Compound	Space group	Theory	States at the Fermi level [per eV per atom]
Zn4Ir3	P6_3/m, hexagonal	r2SCAN	0.44